Calculated properties

With r2SCAN meta-GGA, we obtain for GaPd2Y (Pnma) an electrons per atom (filled shells, Y 4d) of 1.9, a band centre from the Fermi level (filled shells, Y 4d) of -2.50 eV, an electrons per atom (filled shells, Pd 4d) of 9.3, a band centre from the Fermi level (filled shells, Pd 4d) of -3.26 eV, an electrons per atom (filled shells, Ga 4s) of 1.2 and a band centre from the Fermi level (filled shells, Ga 4s) of -6.95 eV.

With r²SCAN+U, we obtain for Ag2AlCuO4 (P2/m) an electrons per atom (filled shells, Ag 4d) of 9.7, a band centre from the valence band top (filled shells, Ag 4d) of -3.60 eV, an electrons per atom (filled shells, Cu 3d) of 9.0, a band centre from the valence band top (filled shells, Cu 3d) of -5.10 eV, an electrons per atom (filled shells, Al 3p) of 0.6 and a band centre from the valence band top (filled shells, Al 3p) of -4.84 eV.